## Mg3ZnO4 (I4/mmm)
DD-r2SCANH with spin-orbit coupling results
offset of the lowest direct gap above the band gap computed with DD-r²SCANH: 1.08 eV

## ScHf4TaGe4 (P4/m)
Meep, on r2SCAN results
contrast for dense lines and spaces on the mask: 94.5 %
mask ΔBF between two pitches: 5.3 nm